First-principles data

* Cs$_{2}$SrHgF$_{6}$ (space group Fm-3m, No. 225): r²SCAN formation energy -2.93 eV/atom
* RbSbH$_{2}$Br$_{8}$ (space group P-1, No. 2): r2SCAN+rVV10 formation energy -0.66 eV/atom
* BaMg2In (space group P4/nmm): r²SCAN formation energy -0.24 eV/atom
* Y$_{8}$AuAs$_{3}$Te$_{4}$ (space group R-3m, No. 166): r2SCAN+rVV10 formation energy -1.62 eV/atom
* Au$_{2}$In$_{3}$Al (space group P-4m2, No. 115): r²SCAN formation energy -0.30 eV/atom
* NaYCdF$_{6}$ (space group P3, No. 143): r²SCAN formation energy -3.50 eV/atom
* HfTi$_{3}$ (space group P6$_{3}$/mmc, No. 194): r²SCAN formation energy 0.03 eV/atom
* Li$_{8}$NpTe$_{6}$ (space group R-3, No. 148): r2SCAN+rVV10 formation energy -1.14 eV/atom
* (CO$_{2}$)(Cl$_{2}$) (space group C2/m, No. 12): r2SCAN+rVV10 formation energy -0.89 eV/atom
* TiRhZn$_{2}$ (space group Pmmn, No. 59): r²SCAN formation energy -0.52 eV/atom
* Ti$_{2}$Mn$_{3}$Ga (space group P6$_{3}$/mmc, No. 194): r²SCAN formation energy -0.23 eV/atom
* K$_{2}$EuO$_{3}$ (space group C2/c, No. 15): r²SCAN formation energy -2.05 eV/atom
* KSn$_{2}$I$_{5}$ (space group I4/mcm, No. 140): r2SCAN+rVV10 formation energy -0.81 eV/atom
* Ba$_{6}$PtIn$_{2}$O (space group Fm-3m, No. 225): r²SCAN formation energy -0.95 eV/atom
* Y4CoGe8 (space group Pmm2): r²SCAN formation energy -0.65 eV/atom
* YScCSe (space group P6$_{3}$mc, No. 186): r²SCAN formation energy -1.36 eV/atom